Relaxed structures from a DFT study of one impact of a neutral 25 eV Ne atom on bare Cu(111); incident along the normal, on a line that passes 0.71 Å from Cu at the top and 1.90 Å from Cu at the top

They can include metastable forms, forms that only their symmetry keeps from distorting, and reference structures, such as a clean host or a free molecule. Many lattices were held, and may come from another functional. Learned potentials proposed many of the starting structures, and made any amorphous part.

A slab after an impact (155 Cu atoms), relaxed in r2SCAN with the first 31 atoms held:
155
Lattice="13.0813 5.035 0 -10.9011 8.8113 0 0 0 22.2" pbc="T T F"
Cu 0.727 1.259 2
Cu -1.453 2.518 2
Cu 2.907 2.518 2
Cu -3.634 3.776 2
Cu 0.727 3.776 2
Cu 5.087 3.776 2
Cu 9.448 3.776 2
Cu -5.814 5.035 2
Cu -1.454 5.035 2
Cu 2.907 5.035 2
Cu 7.267 5.035 2
Cu 11.628 5.035 2
Cu -3.634 6.294 2
Cu 0.727 6.294 2
Cu 5.087 6.294 2
Cu 9.448 6.294 2
Cu -5.814 7.552 2
Cu -1.454 7.552 2
Cu 2.907 7.552 2
Cu 7.267 7.553 2
Cu -7.994 8.811 2
Cu -3.634 8.811 2
Cu 0.727 8.811 2
Cu 5.087 8.811 2
Cu -5.814 10.07 2
Cu -1.453 10.07 2
Cu 2.907 10.07 2
Cu -3.634 11.329 2
Cu 0.727 11.329 2
Cu 5.087 11.329 2
Cu 2.907 12.587 2
Cu -0.735 1.261 4.081
Cu -2.916 2.515 4.082
Cu 1.45 2.517 4.082
Cu 5.822 2.524 4.095
Cu -0.726 3.783 4.079
Cu 3.634 3.78 4.089
Cu 7.986 3.783 4.094
Cu -2.906 5.03 4.08
Cu 1.457 5.036 4.081
Cu 5.807 5.03 4.113
Cu 10.173 5.034 4.085
Cu -5.082 6.3 4.079
Cu -0.735 6.297 4.079
Cu 3.635 6.298 4.09
Cu 7.989 6.292 4.091
Cu -7.264 7.549 4.08
Cu 1.451 7.544 4.081
Cu 5.821 7.546 4.092
Cu -2.908 7.554 4.079
Cu -9.445 8.815 4.081
Cu -5.094 8.815 4.083
Cu -0.724 8.816 4.08
Cu 3.635 8.808 4.082
Cu 7.988 8.816 4.083
Cu -7.267 10.081 4.083
Cu -2.908 10.065 4.083
Cu 1.455 10.066 4.08
Cu 5.812 10.064 4.081
Cu -0.74 11.328 4.084
Cu 3.632 11.331 4.082
Cu 1.45 12.581 4.081
Cu 2.175 1.263 6.158
Cu -0.008 2.52 6.156
Cu 4.354 2.522 6.172
Cu -2.192 3.781 6.156
Cu 2.177 3.787 6.162
Cu 6.535 3.775 6.214
Cu -4.366 5.037 6.155
Cu -0.006 5.032 6.155
Cu 4.365 5.034 6.199
Cu 8.702 5.033 6.175
Cu 13.075 5.035 6.156
Cu -6.548 6.297 6.155
Cu -2.181 6.301 6.154
Cu 2.175 6.293 6.162
Cu 6.533 6.298 6.201
Cu 10.891 6.294 6.16
Cu 4.356 7.541 6.171
Cu -8.724 7.552 6.156
Cu -4.363 7.551 6.156
Cu -0.004 7.552 6.154
Cu 8.717 7.55 6.164
Cu -6.538 8.819 6.158
Cu -2.193 8.813 6.157
Cu 2.178 8.813 6.157
Cu 6.54 8.81 6.163
Cu -4.364 10.079 6.169
Cu -0.007 10.064 6.157
Cu 4.363 10.063 6.158
Cu -2.186 11.331 6.17
Cu 2.172 11.327 6.157
Cu -0.013 12.589 6.16
Cu 0.716 1.264 8.23
Cu -1.463 2.516 8.232
Cu 2.902 2.526 8.242
Cu -3.643 3.78 8.232
Cu 0.711 3.782 8.232
Cu 9.428 3.772 8.246
Cu -5.817 5.032 8.231
Cu -1.466 5.037 8.23
Cu 11.606 5.032 8.233
Cu -3.649 6.299 8.23
Cu 0.719 6.301 8.23
Cu 9.429 6.301 8.245
Cu -1.462 7.548 8.23
Cu 2.907 7.545 8.24
Cu -5.822 7.56 8.23
Cu -8.006 8.814 8.23
Cu -3.637 8.819 8.239
Cu 0.713 8.81 8.23
Cu 5.082 8.81 8.241
Cu -5.822 10.077 8.243
Cu -1.468 10.07 8.238
Cu 2.897 10.059 8.23
Cu 0.717 11.329 8.231
Cu 5.082 11.328 8.23
Cu 2.897 12.586 8.229
Cu 5.075 3.785 8.301
Cu 2.896 5.032 8.261
Cu 7.263 5.033 8.301
Cu 5.078 6.292 8.297
Cu 7.252 7.545 8.265
Cu -3.651 11.326 8.292
Cu -0.745 1.261 10.309
Cu -2.923 2.517 10.313
Cu 1.437 2.517 10.31
Cu -0.74 3.782 10.309
Cu -2.917 5.031 10.308
Cu 1.435 5.038 10.314
Cu 10.161 5.033 10.317
Cu -5.097 6.297 10.308
Cu -0.748 6.298 10.308
Cu 1.439 7.546 10.309
Cu -7.279 7.55 10.306
Cu -2.921 7.551 10.31
Cu -9.464 8.812 10.305
Cu -5.106 8.813 10.313
Cu -0.735 8.814 10.309
Cu 3.621 8.809 10.311
Cu 7.981 8.817 10.314
Cu -7.282 10.078 10.313
Cu 1.441 10.066 10.306
Cu 5.802 10.064 10.31
Cu -0.75 11.326 10.314
Cu 3.622 11.329 10.304
Cu 1.438 12.58 10.306
Cu 5.803 2.516 10.383
Cu 3.608 3.782 10.378
Cu 7.977 3.776 10.383
Cu 5.794 5.031 10.394
Cu 3.619 6.303 10.374
Cu 7.985 6.295 10.382
Cu 5.813 7.55 10.374
Cu -2.917 10.055 10.361
